Compound & System & Functional & Result \\
\hline
indium-doped rocksalt Zn$_{0.67}$Mg$_{0.33}$O, dopant site fraction 8.33%, compensating cation-vacancy site fraction 4.17% & stress-free, one quasi-random Zn26Mg16In4O48 cell & r²SCAN+rVV10 & mean Bader charge of Zn 1.32 e; mean Bader charge of Mg 1.75 e; mean Bader charge of In 1.92 e; mean Bader charge of O -1.46 e \\
zinc blende ZnO co-doped with 25% Li and 25% B on the cation sites & stress-free, one quasi-random Zn24Li12B12O48 cell & r²SCAN+rVV10 & mean Bader charge of Zn 1.29 e; mean Bader charge of B 2.42 e; mean Bader charge of Li 0.89 e; mean Bader charge of O -1.47 e \\
rock salt ZnO with Se on 4.17% of the anion sites & stress-free, Zn48O46Se2 cell & r²SCAN+rVV10 & mean Bader charge of Zn 1.31 e; mean Bader charge of O -1.33 e; mean Bader charge of Se -0.86 e \\
wurtzite Zn0.67Mg0.33O with In on 12.5% of the cation sites and compensating vacancies on 6.25% of the cation sites & stress-free, one quasi-random Zn23Mg16In6O48 cell & r²SCAN+rVV10 & mean Bader charge of Zn 1.28 e; mean Bader charge of Mg 1.74 e; mean Bader charge of In 1.86 e; mean Bader charge of O -1.43 e \\